DFT results

[r2SCAN+rVV10] K3Mg3SbAs2 (#67): formation enthalpy = -0.81 eV per atom